First-principles data

the reaction IrCl(CO)3* → IrCl(CO)2* + CO* on Si-terminated IrSi(011) (axes b < a < c) precovered with 19.1 Ir per nm², 1.57 nm² cell / rev-vdW-DF2 / Ir–C distance in the transition state, breaking bond 2.38 Å / imaginary frequency of the transition state (magnitude, rigid slab) 111 cm-1 / net Bader charge on the adsorbate in the activated complex -0.35 e / zero-point vibrational energy correction to the forward reaction barrier -0.01 eV
the reaction Ir(chd)* → Ir* + chd* on Ir(211), chd: 1,3-cyclohexadiene / rev-vdW-DF2 (remark: the barrier may be too low, as DFT didn't follow the whole path; the barrier may be far too high, as the path may not begin at the reactant's lowest pose; the saddle is mainly another motion than the bond's breaking) / Ir–C distance in the transition state, breaking bond 2.93 Å / imaginary frequency of the transition state (magnitude, rigid slab) 96 cm-1 / net Bader charge on the adsorbate in the activated complex -0.12 e